Calculated properties

Li7Sn2 [Cmmm] | PBEsol | density of states within about 0.4 eV of the Fermi level: 0.167 states/eV per atom
NiAl7 [C2/m] | PBEsol | density of states within about 0.4 eV of the Fermi level: 0.366 states/eV per atom
TaMoS2Te2 [Cm] | LDA (remark: doubtful) | density of states within about 0.4 eV of the Fermi level: 0.537 states/eV per atom
Ta [Im-3m] | PBE | density of states within about 0.4 eV of the Fermi level: 1.307 states/eV per atom | shear modulus (Hill average): 63.47 GPa | Young's modulus (Hill average): 171.9 GPa | elastic constant C11: 265.1 GPa | elastic constant C12: 162.0 GPa | elastic constant C44: 72.93 GPa; vs experiment: shear modulus = 70 GPa, Young's modulus = 186 GPa (bulk), C11 = 267 GPa (bcc, single crystal, 298 K), C12 = 156 GPa (bcc), C44 = 81.8 GPa (single crystal, 298 K)